| crystal | space group | case | functional | remark | result | observed |
|---|---|---|---|---|---|---|
| ordered Mg<sub>0.75</sub>Cd<sub>0.125</sub>Zn<sub>0.125</sub>O | Cmmm, orthorhombic | substitutional copper on the magnesium site (site 2 of 2), 1 in 12 | DFT-r2SCAN | - | substitution energy E<sub>sub</sub> 4.83 eV | - |
| MgFePd<sub>6</sub> | P4/mmm, tetragonal | - | TM | - | net magnetization 0.54 μ_B/atom | - |
| BaPd<sub>2</sub>Au | R-3m, rhombohedral | - | PET-OMat-S (machine-learned potential) | - | lowest zone-centre optic mode frequency (negative when imaginary) 38.45 cm-1 | - |
| SrRu<sub>2</sub>Ge<sub>2</sub> | I4/mmm, tetragonal | - | DFT-PBEsol | - | heat of formation -0.49 eV/atom | - |
| SnPt<sub>4</sub>Se<sub>10</sub> | P-3m1, trigonal | - | rVV10 | - | elastic tensor component C<sub>33</sub> 38.70 GPa; elastic tensor component C<sub>44</sub> 17.72 GPa; Poisson's ratio (Voigt–Reuss–Hill average) 0.283 | - |
| Au2Cu13 | P-1 | - | DFT-r2SCAN | - | DOS near E<sub>F</sub> (about ±0.4 eV) 0.274 states/eV per atom | - |
| LaTa2Ru3 | P4/mmm | - | DFT-HSE06 | doubtful: it includes the strain energy of another functional's geometry | heat of formation -0.50 eV/atom | - |
| ZrI2 | - | neutral Zr vacancy in a sheet, 36-atom cell, I-rich | DFT (LDA) | doubtful: it includes the strain energy of another functional's geometry | formation enthalpy -2.53 eV | - |
| ZrRuRhGa | F-43m, cubic | - | DFT-r2SCAN | - | cell volume per atom 15.4 Å^3/atom | - |
| L10 NbIr | - | substitutional molybdenum on the niobium site, 1 in 16 | MGGAC | - | DOS near E<sub>F</sub> (about ±0.4 eV) 0.755 states/eV per atom | - |
| PdSeS | P2<sub>1</sub>3, cubic | - | MACE-MPA-0 (machine-learned potential) | - | heat of formation -0.22 eV/atom | - |
| NbSiSb | P4/nmm, tetragonal | - | vdW-DF-C09 | doubtful: it includes the strain energy of another functional's geometry | heat of formation -0.46 eV/atom | - |
| Ti<sub>2</sub>Zn<sub>5</sub>Si | Pbam, orthorhombic | (100)-oriented surface, 13.7 Å film | DFT-HSE06 | doubtful: it includes the strain energy of another functional's geometry | surface energy 1.93 J/m2 | - |
| Zn2HfSiO6 | R3 | - | MS2 | doubtful: it includes the strain energy of another functional's geometry | heat of formation -2.31 eV/atom | - |
| Y<sub>8</sub>CN<sub>3</sub> | R-3m, rhombohedral | substitutional hafnium on the yttrium site (next to 3 N), 1 in 32 | r2SCAN+SOC | - | substitution energy E<sub>sub</sub> 0.47 eV | - |
| Ti<sub>2</sub>PdSi<sub>2</sub> | P4/mbm, tetragonal | - | DFT-PBEsol | - | incompressibility 170 GPa | - |
| TaNbMoCr | F-43m, cubic | - | DFT-r2SCAN | - | lattice parameter a 6.312 Å; crystal density 11.14 g/cc; mean distance to the closest neighbouring atom 2.733 Å; smallest interatomic separation 2.733 Å | - |
| Mg<sub>2</sub>Cd<sub>3</sub>ZnTe<sub>6</sub> | Cm, monoclinic | neutral zinc-on-magnesium antisite defect (site 2 of 2), 36-atom cell | HLE17 | - | computed largest spacing between adjacent energy levels near the Fermi level 1.781 eV; computed energy of the lowest unoccupied state relative to the highest occupied state 1.781 eV | - |
| Bi<sub>2</sub>Sb<sub>4</sub>S<sub>3</sub>Te<sub>6</sub> | Cm, monoclinic | nanosheet, 2 layers | rVV10 | doubtful | ionization energy 5.26 eV | - |
| PtNi<sub>3</sub>O<sub>6</sub> | R3, rhombohedral | neutral platinum-on-nickel antisite defect (site 2 of 3), 40-atom cell | r2SCAN+rVV10 | - | computed energy of the lowest unoccupied state relative to the highest occupied state 0.000 eV | - |
| beta-MoB | - | (100)-oriented surface, 7.8 Å film | r2SCAN+SOC | - | DOS near E<sub>F</sub> (about ±0.2 eV) 0.592 states/eV per atom | - |
| MoRuNi | - | (010) film, about 8 Å thick (on the ordered crystal's own axes), with Cu for the outermost Ni | HISS | - | DOS near E<sub>F</sub> (about ±0.2 eV) 0.439 states/eV per atom | - |
| Mg<sub>2</sub>SiO<sub>4</sub> | P-3m1, trigonal | substitutional bromine on the oxygen site (site 1 of 2), 1 in 24 | DFT-r2SCAN | - | lattice parameter a 6.097 Å; c-axis lattice parameter 4.942 Å; average distance from the dopant site to its nearest neighbor 2.156 Å; change in average atomic volume 9.022 % | - |
| CsAuH<sub>3</sub> | I4/mmm, tetragonal | - | DFT-r2SCAN | - | heat of formation -0.26 eV/atom | - |
| Pd<sub>12</sub>Ag<sub>3</sub>Cu | P4/mmm, tetragonal | neutral vacant palladium site (site 2 of 5), 32-atom cell, from the pure elements | MACE-MPA-0 (machine-learned potential) | - | formation enthalpy 1.14 eV | - |
| TiRu<sub>2</sub>NiSi<sub>2</sub> | P4mm, tetragonal | - | DFT (LDA) | - | DOS near E<sub>F</sub> (about ±0.4 eV) 0.667 states/eV per atom | - |
| Zr<sub>2</sub>N<sub>2</sub>O | I4/mmm, tetragonal | (100)-oriented surface, 12.0 Å film | HISS | - | computed bandgap 3.70 eV | - |
| TiMnO4 | P2/c | - | r2SCAN+rVV10 | not the ground state | maximum local spin moment 2.591 μB | - |
| La<sub>5</sub>YAg<sub>4</sub> | P4/mmm, tetragonal | (110)-oriented surface, 5.3 Å film | DFT-r2SCAN | - | work function φ 2.80 eV | - |
| Ca<sub>3</sub>Pd<sub>4</sub>Al<sub>4</sub> | I-42m, tetragonal | neutral vacant calcium site (site 2 of 2), 33-atom cell, from the pure elements | PET-MAD-S 1.6 (machine-learned potential) | - | formation enthalpy 2.84 eV | - |
| rhombohedral LaFeO<sub>3</sub> | R-3c, rhombohedral | - | WC | - | DOS near E<sub>F</sub> (about ±0.4 eV) 0.534 states/eV per atom; near-E<sub>F</sub> spin polarization -50.33 %; maximum local spin moment 3.283 μB | LaFeO3 (orthorhombic perovskite, Pnma): ordered moment 4.4 μB (for Fe, neutron diffraction) |
| HfFeNiSi<sub>2</sub> | I-4m2, tetragonal | (100)-oriented surface, 3.7 Å film | HISS | doubtful | computed smallest direct gap 0.560 eV | - |